Compound; Space group; System; Functional; Remark; Result; measured
orthorhombic Fe₂GeS₄; Pnma; -; HSE; -; calculated electronic band gap 2.09 eV; band gap 1.36 eV (direct)
Ga4Sb3As; I-42m; -; r2SCAN+rVV10; -; bulk modulus K 60 GPa; -
rhombohedral PbTiO₃; R3m; (0001) slab; r²SCAN; may be polar; surface energy 1.03 J m-2; -
cubic Bi₃Co₃O₁₁; Pn3̄; (111) slab; r²SCAN; -; work function Φ 5.50 eV; -
MnP-type PdGe; Pnma; -; r²SCAN; -; E_form -0.42 eV atom⁻¹; -
hexagonal FeOF; P6̄m2; temperature: 300, grain: 50; Boltzmann equation in r2SCAN+U; without scattering by spins; "directionally averaged κ_L at 300 K (BTE, r2SCAN+U) 19.32 W/m-K; lowest directional κ_L at 300 K (r2SCAN+U, phonon BTE) 14.66 W/m-K; r2SCAN+U Boltzmann-transport phonon thermal conductivity anisotropy factor (highest/lowest direction) at T = 300 K 1.95; orientationally averaged lattice contribution to the thermal conductivity for a crystallite size of 50 nm at 300 K (DFT+U, r2SCAN functional) 11.7 W/m-K"; -
Zn5Te4S; Imm2; -; AMSET without the carriers' screening of phonons (r2SCAN's bands fitted to HSE06's, with spin-orbit coupling); -; "ratio of POP to total scattering rate for electrons in the pristine crystal at T = 600 K 96 %; AMSET peak σS² along the most favourable axis divided by σS² along the least favourable axis at equal n-type doping and 600 K 1.3; maximum n-type power factor along the best axis at 600 K (AMSET) 5.2 μW/(cm K²); AMSET n-type conductivity at 600 K for n = 10¹⁹ cm⁻³ 171 S/cm; μ_e (n = 10¹⁹ cm⁻³, 600 K, AMSET) 107 cm2/V·s"; -
FeTi6SbO16; Pmmm; -; PBEsol+U, on the structure from r2SCAN+U; -; high-frequency dielectric constant 7.33; -